## Al₃NP₂ in P3m1, same cell size and shape as Ga₃NP₂
PET-MAD-S 1.6 (machine-learned potential) results
shear modulus (Hill average): 52.55 GPa
Young's modulus (Hill average): 132.7 GPa
elastic constant C11: 149.8 GPa
elastic constant C12: 57.36 GPa
elastic constant C13: 50.78 GPa
elastic constant C33: 232.6 GPa

## Co₃GaSnS₂ in R3̄m
PET-OMat-S (machine-learned potential) results
shear modulus (Hill average): 64.44 GPa
Young's modulus (Hill average): 161.3 GPa
elastic constant C11: 207.2 GPa
elastic constant C12: 64.01 GPa
elastic constant C13: 55.52 GPa
elastic constant C33: 210.3 GPa